First-principles data

Within PBEsol, the (11-20) facet of hexagonal Ga2Pd4LaCa (space group P-6m2) (4.4 Å film) is found to have a DOS within ~0.2 eV of E_F of 0.576 states/eV per atom.
Within BEEF-vdW, rhombohedral GaMg3 (space group R-3m) is found to have a DOS within ~0.4 eV of E_F of 0.373 states/eV per atom.
Within r²SCAN, the (11-20) facet of alpha-MoB2 (4.5 Å film) is found to have a DOS within ~0.2 eV of E_F of 0.558 states/eV per atom.
An Al-on-Pt substitution in orthorhombic PtY2 (space group Pnma) (1 in 8) was studied in LDA, where its DOS within ~0.4 eV of E_F equals 0.956 states/eV per atom.
Within r2SCAN+rVV10, the (110) facet of tetragonal Co2Ti3 (space group P4/mmm) (8.3 Å film) (remark: doubtful) is found to have a vacuum work function of 4.18 eV.
The (10-10) facet of hexagonal GaSc3 (space group P63/mmc) (10.7 Å film) was studied in MS0 (remark: doubtful: it includes the strain energy of another functional's geometry), where its surface energy equals 1.39 J m⁻².
Within PBEsol, hexagonal ZnCdMgS3 (space group P63mc) is found to have a stiffness matrix element C13 of 43.80 GPa, a stiffness matrix element C33 of 108.5 GPa, a stiffness matrix element C44 of 17.83 GPa, a Poisson's ratio (Voigt–Reuss–Hill average) of 0.350, a polycrystalline longitudinal sound velocity of 4.967 km s⁻¹ and a v_t (polycrystal) of 2.384 km s⁻¹.
Within r²SCAN, a Cl-on-Se substitution (next to 3 Cd and 1 Hg) in monoclinic Hg3Cd4S5Se2 (space group Cm) (1 in 6) is found to have a unit-cell parameter a of 7.340 Å, a cell length b of 4.236 Å, a length of lattice vector c of 24.37 Å, a mean distance between the dopant and its 4 nearest neighbours of 2.887 Å and an atomic volume change ΔΩ/Ω_0 of 1.166 %.
Within HSEsol+SOC, the (11-20) facet of rhombohedral RhLa2Se (space group R-3m) (4.1 Å film) is found to have a vacuum work function of 2.90 eV.
Within PBEsol, a neutral Mg-on-Pd antisite defect in trigonal PdMg5 (space group P31m) (72-atom cell) is found to have a DOS within ~0.4 eV of E_F of 0.368 states/eV per atom.
Within PET-OMat-S (machine-learned potential), a neutral Hf vacancy defect in orthorhombic In5FeHf (space group Pmmm) (28-atom cell, from the pure elements) is found to have a ΔE_f of 0.09 eV.
hexagonal In3AgPt2Y3 (space group P-62m) was studied in MACE-MPA-0 (machine-learned potential), where its frequency of the lowest Γ-point optical mode (negative values denote imaginary frequencies) equals 68.39 cm-1.
A neutral H interstitial defect in triclinic AlBAs2 (space group P1) (24-atom cell) was studied in r²SCAN, where its maximum host-atom displacement equals 0.300 Å.
Within PBEsol, monoclinic Zn8PdZr3 (space group Cm) is found to have a DOS within ~0.4 eV of E_F of 0.599 states/eV per atom.
A neutral Rh vacancy defect in monoclinic RhCuLi2O4 (space group P2/m) (32-atom cell) was studied in r²SCAN (remark: doubtful: the cells may be in different spin or electronic states, so their differences needn't come from the stated change), where its DOS within ~0.4 eV of E_F equals 0.251 states/eV per atom and its spin polarization near E_F equals -63.65 %.
Within HSE06, a neutral N interstitial in CaPtAuAl2 (space group P4/nmm) (30-atom cell) is found to have a DOS within ~0.4 eV of E_F of 0.372 states/eV per atom.